DFT results

Na2BaGeSb2(PO4)6 (space group C2/m)
functional: r2SCAN
net magnetization: 0.00 Bohr magnetons per atom

KCu3S2 (space group C2/m)
functional: r2SCAN
electronic contribution to the dielectric constant from r2SCAN: 7.18